First-principles data

compound, symmetry, case, functional, remark, result
beryllium, P6₃/mmc, slip by 1/3[1̄1̄23] on the (112̄2) plane, PBEsol on r2SCAN geometries, not checked against measurements, "unstable stacking-fault energy, also relaxed sideways 1850 mJ/m²"
zinc oxide, P6₃mc, "slip by 1/3[11̄00] on the (0001) plane, glide set, 2% biaxial tensile strain in the slip plane", HSE06 on r2SCAN geometries, not checked against measurements, "γ_usf with in-plane atomic positions held fixed and relaxation along the plane normal 942 mJ/m²; γ-surface energy at the full slip vector, atoms relaxed only perpendicular to the slip plane 117 mJ/m²"
cadmium telluride, F4̄3m, "slip by 1/6[112̄] on the (111) plane, glide-set plane, p-type with a carrier density of 2×10²⁰ cm^-3", DFT (r2SCAN), not checked against measurements, "γ_usf with in-plane atomic positions held fixed and relaxation along the plane normal 470 mJ/m²; normalised shear displacement at the peak of the γ-line, out-of-plane relaxation only 0.5; ideal shear strength (atoms relaxed only normal to the slip plane) 5.93 GPa; γ-surface energy at the full slip vector, atoms relaxed only perpendicular to the slip plane 8.9 mJ/m²"
indium nitride, P6₃mc, "slip by 1/3[11̄00] on the (0001) plane, glide-set plane, p-type with a carrier density of 10×10²⁰ cm^-3", LDA on r2SCAN geometries, not checked against measurements, "γ_usf with in-plane atomic positions held fixed and relaxation along the plane normal 1421 mJ/m²; γ-surface energy at the full slip vector, atoms relaxed only perpendicular to the slip plane 67.1 mJ/m²"
nickel monoaluminide, Pm3̄m, "slip by 1/2[11̄1] on the (110) plane, εxx = εyy = −2%, with x and y in the plane", PBEsol on r2SCAN geometries, not checked against measurements, "γ_usf with in-plane atomic positions held fixed and relaxation along the plane normal 887 mJ/m²; γ-surface energy at the full slip vector, atoms relaxed only perpendicular to the slip plane 744 mJ/m²"
indium antimonide, F4̄3m, "slip by 1/6[112̄] on the (111) plane, glide set, ε⊥ = +3% (tension positive), work against the corresponding fixed normal stress included", PBEsol on r2SCAN geometries, not checked against measurements, "γ_usf with in-plane atomic positions held fixed and relaxation along the plane normal 783 mJ/m²; γ-surface energy at the full slip vector, atoms relaxed only perpendicular to the slip plane 32.6 mJ/m²"
WC, P-6m2, slip by [0001] on (01-10), LDA on r2SCAN geometries, not checked against measurements, γ_usf with in-plane atomic positions held fixed and relaxation along the plane normal 3140 mJ/m²
silicon carbide, P6₃mc, "slip by 1/3[21̄1̄0] on the (0001) plane, on the shuffle plane", DFT (r2SCAN), not checked against measurements, "γ_usf with in-plane atomic positions held fixed and relaxation along the plane normal 4259 mJ/m²; normalised shear displacement at the peak of the γ-line, out-of-plane relaxation only 0.5; ideal shear strength (atoms relaxed only normal to the slip plane) 44.65 GPa"
beryllium oxide, P6₃mc, "slip by 1/3[1̄1̄23] on the (112̄2) plane, interlayer distance across the slip plane: 0.86 Å", HSE06 on r2SCAN geometries, not checked against measurements, γ_usf with in-plane atomic positions held fixed and relaxation along the plane normal 3289 mJ/m²
AuCu₃, Pm3̄m, "slip by 1/2[110] on the (001) plane, interlayer distance across the slip plane: 1.87 Å", LDA on r2SCAN geometries, not checked against measurements, "γ_usf with in-plane atomic positions held fixed and relaxation along the plane normal 807 mJ/m²; γ-surface energy at the full slip vector, atoms relaxed only perpendicular to the slip plane 53.9 mJ/m²"
copper dialuminide, I4/mcm, "slip by 1/2[11̄1] on the (011) plane, interlayer distance across the slip plane: 1.19 Å", DFT (r2SCAN), not checked against measurements, "γ_usf with in-plane atomic positions held fixed and relaxation along the plane normal 944 mJ/m²; normalised shear displacement at the peak of the γ-line, out-of-plane relaxation only 0.66; ideal shear strength (atoms relaxed only normal to the slip plane) 9.66 GPa"
germanium, Fd3̄m, "slip by 1/2[11̄0] on the (111) plane, shuffle-set slip, εzz = −3% (z along the slip-plane normal), with the work term for the corresponding constant stress", DFT (r2SCAN), not checked against measurements, "unstable stacking-fault energy, also relaxed sideways 1463 mJ/m²; position of the unstable stacking fault as a fraction of the slip vector (normal and lateral relaxation) 0.5"
PtGe, Pnma, "slip by [010] on (001), between atomic planes 1.07 Å apart, axes b < a < c", PBEsol on r2SCAN geometries, not checked against measurements, γ_usf with in-plane atomic positions held fixed and relaxation along the plane normal 1369 mJ/m²
RhAl, Pm-3m, slip by [001] on (110), RPBE on r2SCAN geometries, not checked against measurements, γ_usf with in-plane atomic positions held fixed and relaxation along the plane normal 1293 mJ/m²
tantalum disilicide, P6₂22, "slip along [0001] on the (011̄0) plane, interlayer distance across the slip plane: 0.66 Å", RPBE on r2SCAN geometries, not checked against measurements, γ_usf with in-plane atomic positions held fixed and relaxation along the plane normal 2802 mJ/m²
nickel disilicide, Fm3̄m, "slip by 1/2[11̄0] on the (111) plane, interlayer gap 1.58 Å at the cut, equibiaxial tensile strain of 2% within the slip plane", RPBE on r2SCAN geometries, not checked against measurements, γ_usf with in-plane atomic positions held fixed and relaxation along the plane normal 978 mJ/m²
cadmium sulfide, P6₃mc, "slip by 1/3[11̄00] on the (0001) plane, glide set, ε⊥ = +3% (tension positive), work against the corresponding fixed normal stress included", PBEsol on r2SCAN geometries, not checked against measurements, "γ_usf with in-plane atomic positions held fixed and relaxation along the plane normal 553 mJ/m²; γ-surface energy at the full slip vector, atoms relaxed only perpendicular to the slip plane 9.6 mJ/m²"
gallium arsenide, F4̄3m, "slip by 1/2[11̄0] on the (111) plane, on the shuffle plane, hole density nh = 2×10²⁰ /cm³ (free carriers)", HSE06 on r2SCAN geometries, not checked against measurements; the cell has little or no gap, γ_usf with in-plane atomic positions held fixed and relaxation along the plane normal 1342 mJ/m²
aluminum nitride, F4̄3m, "slip by 1/6[112̄] on the (111) plane, slip between the closely spaced atomic planes (glide set)", DFT (r2SCAN), not checked against measurements, "γ_usf with in-plane atomic positions held fixed and relaxation along the plane normal 2289 mJ/m²; normalised shear displacement at the peak of the γ-line, out-of-plane relaxation only 0.5; ideal shear strength (atoms relaxed only normal to the slip plane) 40.86 GPa; γ-surface energy at the full slip vector, atoms relaxed only perpendicular to the slip plane -167 mJ/m²"
tungsten disilicide, I4/mmm, "slip along [100] on the (001) plane, interlayer distance across the slip plane: 1.32 Å", PBEsol on r2SCAN geometries, not checked against measurements, γ_usf with in-plane atomic positions held fixed and relaxation along the plane normal 3389 mJ/m²
BeSe, F-43m, "slip by 1/2[110] on (001), between atomic planes 1.29 Å apart", LDA on r2SCAN geometries, not checked against measurements, γ_usf with in-plane atomic positions held fixed and relaxation along the plane normal 2735 mJ/m²
carbon, Fd3̄m, "slip by 1/2[11̄0] on the (111) plane, shuffle-set slip, εzz = −3% (z along the slip-plane normal), with the work term for the corresponding constant stress", DFT (r2SCAN), not checked against measurements, "unstable stacking-fault energy, also relaxed sideways 10556 mJ/m²; position of the unstable stacking fault as a fraction of the slip vector (normal and lateral relaxation) 0.5"
hafnium, P6₃/mmc, slip by 1/3[1̄21̄0] on the (101̄1) plane, RPBE on r2SCAN geometries, not checked against measurements, γ_usf with in-plane atomic positions held fixed and relaxation along the plane normal 811 mJ/m²
boron arsenide, F4̄3m, "slip by 1/2[11̄0] on the (111) plane, shuffle-set slip, in-plane biaxial strain of +2% (positive = tensile)", HSE06 on r2SCAN geometries, not checked against measurements, "unstable stacking-fault energy, also relaxed sideways 3161 mJ/m²"